Crystal, Symmetry, Functional, Result
InAgSe, P4/mmm, SevenNet-l3i5 (machine-learned potential), lowest Γ-point phonon frequency excluding acoustic modes (imaginary reported as negative) -36.20 cm^-1
ordered Cd0.2Zn0.8Te, "I-4m2, tetragonal", GGA-PBE, computed energy band gap 0.95 eV
ordered Hf0.5Zr0.5O2, "P-4m2, tetragonal", GW (G0W0@PBE), computed energy band gap 5.84 eV
Li6GeWS8, "P-42m, tetragonal", GGA-PBE, bulk modulus B 9 GPa